DFT results

bare rutile TiO2(110), C atom (in C3H9Si; bonded to 3 H and Si; C-Si 1.86 Å; one of 2 alike) of the adsorbed product of the step SiMe3(NMe2) → SiMe3* + NMe2*, coverage 0.87 per nm² | r2SCAN on r2SCAN+rVV10 geometries (remark: the product may have lower forms) | Bader charge of C (ground state): -0.77 e | Bader charge of C (with the core hole, counting its charge): -1.43 e | adsorbate's gain of Bader electrons with the core hole (which overstates the charge transfer): 0.14
one W atom in Al(111) (substitutional site, top surface layer) | RPBE on rescaled rev-vdW-DF2 geometries (remark: the same calculation in rev-vdW-DF2 missed its lab check on pure metals) | substitution energy (W taken from solid W, Al returned to solid Al): 0.47 eV | segregation energy (from the like site 4.7 Å deep, negative if this site is favored): 0.82 eV
P at the Σ19 (116)[1-10] STGB in bcc Mo, 1 solute atom per 0.61 nm² | RPBE (remark: only its sign in r2SCAN was checked against measurements) | Rice-Wang change in the work of separation per solute atom (negative if embrittling) (solute left where the cleavage finds it): -0.53 eV
lutetium-doped wurtzite GaN (8.33% of cation sites), (0001) film, ε_xx = ε_yy = -1%, single SQS cell (Ga44Lu4N48), single ferroelectric domain | LDA (remark: not checked against measurements) | piezoelectric constant e33: 0.86 C/m² | piezoelectric constant e31: -0.57 C/m² | piezoelectric constant e15: -0.36 C/m² | piezoelectric constant e31,f of a clamped film: -0.84 C/m²
interstitial F at the coincidence interface of tetragonal MoSi2(110) with Ti(0001), one solute per 0.71 nm² of interface, lattice-matched at 4:9 surface cells with a 0.1° twist, mismatch strain of 2.8% and 2.5% taken up by Ti | PBEsol (remark: not checked against measurements; an idealized interface, with no sites tried inside the Ti) | segregation energy from an interstitial site in bulk MoSi2 (negative if bound) (most stable site): -6.02 eV
monoclinic B4C (#8), substitutional Ge impurity at the C site, substitutional site 2a, coordination number 6 with B ligands, mean bond length at the site 1.74 Å | HSE06 | only stable charge: 0.00 e
zinc-blende InSb (#216), substitutional Ru impurity at the In site | r2SCAN+rVV10 with HSE06 band edges (remark: this method missed its lab check) | highest stable charge: 1 e | lowest stable charge: 0.00 e
wurtzite GaN with Gd on 16.7% of the cation sites, (0001) film at -1% biaxial strain, one quasi-random Ga40Gd8N48 cell, single domain | PBEsol (remark: the same calculation in r2SCAN+rVV10 missed its lab check) | piezoelectric constant d33,f of a clamped film (along its normal): 3.38 pm/V
the reaction SiHCH3* → SiCH3* + H* on Si-terminated ZrSi2(021) (axes c < a < b) | optB88-vdW//rev-vdW-DF2 (remark: the same calculation in rev-vdW-DF2 missed its lab check) | activation barrier from the adsorbed reactant: 0.31 eV
the reaction SiBrI* → SiBr* + I* on Si-terminated HfSi(210) (axes b < c < a) | harmonic transition-state theory on optB88-vdW//rev-vdW-DF2 (remark: the same calculation in rev-vdW-DF2 missed its lab check on barriers) | log10 of the forward rate constant in s⁻¹ (200 °C): 11.5 | log10 of the forward rate constant in s⁻¹ (300 °C): 11.7 | log10 of the forward rate constant in s⁻¹ (400 °C): 11.9 | log10 of the backward rate constant in s⁻¹ (300 °C, per site at unit coverages): 10.4
bare C54-TiSi2(001), surface Si atom (bonded to 4 Ti and Si, and to Al of the adsorbate; level with the adsorbate-free surface's top heavy atom) beside intact adsorbed AlEt3, coverage 0.64 per nm² | RPBE ΔSCF on r2SCAN+rVV10 geometries (remark: its lab check passed, but had no case like this; the thin slab distorts; the surface is metastable, as it has a lower form) | core-level Si 2p3/2 binding energy (from the Fermi level, calibrated to one measured line): 99.08 eV | core-level Si 2p3/2 binding-energy shift (relative to the substrate's own line): 0.00 eV
amorphous In-Ga-Zn oxide (In:Ga:Zn = 1:1:4), O atom (of a hydroxyl; neighbours Zn at 2.00 Å (which has 4 O), In at 2.28 Å (5 O), In at 2.42 Å (3 O); H at 0.979 Å; 0.98 Å from the defect) at interstitial H (charge -1; as a hydroxyl; nearest metals Zn at 2.5 Å, Zn at 2.6 Å, In at 2.7 Å, In at 2.8 Å and Zn at 2.9 Å) | LAK ΔSCF on r2SCAN geometries (remark: a learned potential made the glass; it may ionize in a larger cell; metals trap two of the electrons, and in HSE06 such forms are almost never as stable as charge +1; without the cell's charged background, about 0.2 eV higher per unit of positive charge) | core-level O 1s binding-energy shift (relative to its element's mean in the defect-free film): 1.74 eV
adsorbed CH3CH2CHC on Ru(10-15) | rev-vdW-DF2 | shortest bond from adsorbate C to surface Ru: 2.03 Å | shortest bond from adsorbate H to surface Ru: 1.95 Å | longest C-C bond length within the adsorbate: 1.53 Å | C-H bond length within the adsorbate: 1.18 Å
sandwich of non-crystalline Al2O3 between TaN(001) slabs (oxygen content raised by 4.8 atoms per nm²), Al atom (bonded to 4 O at 1.74 to 1.82 Å; 3.0 Å into the amorphous Al2O3 from the electrode's outer plane) in a stack | LAK ΔSCF on r2SCAN geometries (remark: atoms' shifts narrowly missed their lab check; one small model of the interface; the stack has a lower, rebuilt form; the shift's zero is unsure by a few tenths of an eV; the frozen core made Al's shifts 12% off in test molecules) | core-level Al 2p binding-energy shift (relative to the mean line 3 to 5.5 Å from the metal in the amorphous Al2O3): 0.15 eV
B atom dissolved interstitially in amorphous Ti42C17N41, relaxed from the largest voids, site-averaged | RPBE on r2SCAN geometries (remark: the same calculation in r2SCAN missed its lab check; a learned potential made the glass; single hops understate the barrier to diffusion) | barrier of the easiest single hop: 1.17 eV | solution energy at the easiest hop's saddle (against bulk B): 1.10 eV
nitrogen incorporated in place of oxygen in a low-density amorphous InGaZnO4 network (mass density 5.53 g/cm³), O site originally coordinated by four In atoms at 2.13, 2.16, 2.22 and 2.34 Å | r²SCAN (remark: a learned potential made the glass; not checked against measurements, and a related check on crystals missed; one site in one model) | reaction energy of filling the O vacancy (negative if favourable) (from ½N2, charge 0 when empty and -1 when filled, Fermi level at the conduction band minimum): 0.38 eV | reaction energy of filling the O vacancy (negative if favourable) (from ½N2, charge +2 when empty and -1 when filled, Fermi level at the conduction band minimum): -0.40 eV